First-principles data

wurtzite AlN [P63mc], Ti on Al's site next to Y on Al's site, in its lowest form at each charge | DD-r2SCAN (remark: not checked against measurements) | (0/+) CTL above the VBM: 3.96 eV | pressure coefficient of the (+1/0) transition level relative to the valence band maximum: 12 meV/GPa | pressure dependence of the (+1/0) level depth below EC, d(EC − ET)/dP: 32 meV/GPa
wurtzite gallium nitride, B_Ga–Zn_Ga, minimum-energy configuration at every charge state | HSE06 hybrid DFT (remark: not checked against measurements) | (-/0) CTL above the VBM: 0.59 eV | pressure coefficient of the (0/-1) transition level relative to the valence band maximum: -42 meV/GPa | pressure dependence of the (0/-1) level depth below EC, d(EC − ET)/dP: 80 meV/GPa
YAl3N4 [Cm], Sr on Y's site, an ordered alloy | DD-RSH-CAM (remark: the carriers may be the host's own; a charge may not be stable; this method missed its lab check) | (+/3+) CTL above the VBM: 1.01 eV | (+/3+) CTL below the CBM: 3.25 eV | (0/+) CTL above the VBM: 1.11 eV | (0/+) CTL below the CBM: 3.15 eV
V_Sn defect in a suspended 1T-SnSe2 monolayer | rev-vdW-DF2 (remark: the same atoms are lower as another defect; such values missed their lab check) | (0/2+) CTL above the VBM: 0.13 eV | (0/2+) CTL below the CBM: 0.58 eV | ε(+2/0) − E_vac: -6.04 eV
Ge4SeS3 [P-1, no. 2], F_i, ordered alloy | DD-RSH-CAM (remark: a lower state may be missing; this method missed its lab check) | (-/+) CTL above the VBM: 1.05 eV | (-/+) CTL below the CBM: 0.52 eV
GaAl7N8 [Cm, no. 8], vanadium atom occupying a gallium lattice site, ordered alloy | DD-RSH-CAM (remark: less sure for a partly filled d or f shell; this method missed its lab check) | (+/2+) CTL above the VBM: 1.33 eV | (+/2+) CTL below the CBM: 4.66 eV | (0/+) CTL above the VBM: 2.32 eV | (0/+) CTL below the CBM: 3.67 eV | (-/0) CTL above the VBM: 5.18 eV | (-/0) CTL below the CBM: 0.80 eV
Mo atom inserted into amorphous Zr2Al2O7, average of the lowest-energy sites of the cells | PBEsol on r2SCAN geometries (remark: not checked against measurements; a learned potential made the glass) | (4+/5+) CTL above the VBM: 1.30 eV | (+/3+) CTL above the VBM: 2.60 eV
c-indium oxide, Sn_In–V_O, 6-fold O-coordinated In site, mean distance 2.19 Å, total magnetic moment 1 μB for q = +2 and 0 μB for q = +1 | DD-r2SCAN (remark: one charge is never the lowest (negative U); the pair isn't bound at some charges) | (+/2+) CTL above the VBM: 2.58 eV | (+/2+) CTL below the CBM: 0.94 eV
diamond (carbon), Y_C, total spin moment of 1 μB in the +2 charge state and 0 μB in the +1 charge state | HISS (remark: may be a broken-symmetry spin state; the spin is unsure; this method missed its lab check) | (+/2+) CTL above the VBM: 0.54 eV | (+/2+) CTL below the CBM: 5.48 eV
interstitial Pd impurity in hydrogenated silicon nitride dielectric (amorphous SiN:H, [H] = 20 at.%), average of the lowest-energy sites of the cells | r2SCAN+rVV10 on r2SCAN geometries (remark: not checked against measurements; the glass is a bond-switching model; the guest binds to a flaw of the glass in some cells) | (+/2+) CTL above the VBM: 0.70 eV | (0/+) CTL above the VBM: 1.04 eV | (-/0) CTL above the VBM: 2.95 eV
4H-SiC [P63mc], F on C's site next to a vacancy of C, on the quasi-cubic site of C and the quasi-cubic site of C, net spin 1 μB at charge 0 and 0 μB at charge -1 | HISS (remark: this method missed its lab check) | (-/0) CTL above the VBM: 2.65 eV | (-/0) CTL below the CBM: 1.04 eV
ferroelectric lithium niobate, Ag_Nb | DD-RSH-CAM (remark: less sure for a partly filled d or f shell) | (3+/4+) CTL above the VBM: 2.00 eV | (3+/4+) CTL below the CBM: 4.20 eV | (+/3+) CTL above the VBM: 2.24 eV | (+/3+) CTL below the CBM: 3.95 eV | (2-/+) CTL above the VBM: 2.40 eV | (2-/+) CTL below the CBM: 3.79 eV
diamond cubic silicon [Fd-3m, no. 227], Bi_Si–Bi_Si, total spin moment of 1 μB in the +1 charge state and 0 μB in the 0 charge state | HISS (remark: one charge is never the lowest (negative U); it has rearranged away from the named sites; the pair isn't bound at some charges; this method missed its lab check) | (0/+) CTL above the VBM: 1.09 eV | (0/+) CTL below the CBM: 0.33 eV
rutile magnesium fluoride, Rh_Mg | HSE06 hybrid DFT (remark: less sure for a partly filled d or f shell; the carriers may be the host's own; a charge may not be stable; the host's gap may be too narrow) | (+/2+) CTL above the VBM: 0.80 eV | (+/2+) CTL below the CBM: 8.66 eV
baddeleyite-type hafnium oxide, Y_Hf–H_i, total spin moment of 1 μB in the +1 charge state and 0 μB in the 0 charge state | HISS (remark: the host itself traps this carrier about as well; this method missed its lab check) | (0/+) CTL above the VBM: 0.81 eV | (0/+) CTL below the CBM: 5.77 eV
HfZrO4 (HZO) [Cmmm, no. 65], Rh_Hf | r2SCAN with HSE06 band edges (remark: less sure for a partly filled d or f shell; an unsure finite-size correction; the host's gap may be too narrow) | (5-/3-) CTL above the VBM: 4.68 eV | (5-/3-) CTL below the CBM: 0.62 eV
cristobalite-like germanium diselenide [I-42d, no. 122], Ru_Ge | G0W0 from r2SCAN + r2SCAN+rVV10 relaxation energies (remark: less sure for a partly filled d or f shell; a lower state may be missing; a charge may not be stable; not converged with the cell's size; not checked against measurements) | (2-/-) CTL above the VBM: 2.17 eV | (3-/2-) CTL above the VBM: 2.34 eV
α-Al2O3 [R-3c], interstitial Al, net spin 0 μB at charge -1 and 1 μB at charge -2, in a metastable form at charge -1 | r2SCAN meta-GGA (remark: this method missed its lab check) | (2-/-) CTL above the VBM: 6.58 eV | (2-/-) CTL below the CBM: 0.57 eV
monoclinic gallium oxide, Ca_Ga–Li_i, minimum-energy configuration at every charge state | HSE06 hybrid DFT (remark: not checked against measurements) | (0/+) CTL above the VBM: 0.50 eV | pressure coefficient of the (+1/0) transition level relative to the valence band maximum: -6 meV/GPa | pressure dependence of the (+1/0) level depth below EC, d(EC − ET)/dP: 52 meV/GPa
wurtzite zinc oxide, S_O–V_O, total spin moment of 0 μB in the +2 charge state and 1 μB in the +1 charge state, with a metastable structure in the +1 charge state | HSE06 hybrid DFT (remark: one charge is never the lowest (negative U)) | (+/2+) CTL above the VBM: 1.94 eV | (+/2+) CTL below the CBM: 0.61 eV
α-bismuth selenide, Ta_Bi | DD-RSH-CAM + a hydrogenic model with r2SCAN's band mass (remark: spin-orbit coupling matters here, and is left out; less sure for a partly filled d or f shell; this method missed its lab check) | (+/2+) CTL above the VBM: 0.75 eV | (+/2+) CTL below the CBM: 0.00 eV | (0/+) CTL above the VBM: 0.75 eV | (0/+) CTL below the CBM: 0.00 eV
Si2ON2 [Cmc21], F on N's site | HSE06 hybrid DFT (remark: the host's gap may be too narrow) | (2-/0) CTL above the VBM: 4.75 eV | (2-/0) CTL below the CBM: 1.85 eV
alpha-quartz silica [P3221, no. 154], C_Si–Hf_Si, minimum-energy configuration at every charge state | HSE06 hybrid DFT (remark: not checked against measurements) | (0/+) CTL above the VBM: 1.21 eV | pressure coefficient of the (+1/0) transition level relative to the valence band maximum: -135 meV/GPa | pressure dependence of the (+1/0) level depth below EC, d(EC − ET)/dP: 240 meV/GPa
an extra Sb atom in amorphous sp²-bonded BN, mean over cells' lowest sites | r2SCAN+rVV10 on r2SCAN geometries (remark: not checked against measurements; the glass is a bond-switching model; inside a band) | (2+/3+) CTL above the VBM: -0.46 eV